Simulation summary

Within r2SCAN, an O atom (bonded to 4 Zn; 3.32 Å from the defect) at an O vacancy holding one H (charge +1; as H on metal; the missing O was bonded to 1 Ga and 2 Zn; nearest metals Zn at 1.7 Å, Zn at 1.8 Å, Ga at 2.6 Å, Zn at 3.1 Å and Ga at 3.2 Å) in non-crystalline In–Ga–Zn oxide with [In]:[Ga]:[Zn] = 1:1:2 (remark: such values missed their lab check; a learned potential made the glass) is found to have a quadrupole coupling C_Q of ¹⁷O of -1.43 MHz and a field-gradient asymmetry η of 0.33.

a rearranged model of F-containing a-SiO₂ with HF adsorbed at an areal density of 2.8 nm⁻² (1.45 nm² supercell) was studied in r2SCAN+rVV10 (remark: a rebuilt layer, which a real surface needn't reach; one patch of a glass that a learned potential made), where its mean Bader charge (added F bonded to 1 Si) equals -0.86 e and its mean F-Si bond length (added F bonded to 1 Si) equals 1.570 Å.